Calculated properties

RhZn, thin film exposing the (110) face, approx. thickness 10 Å, Ni instead of the outermost Rh | PBEsol | work function φ 4.6 eV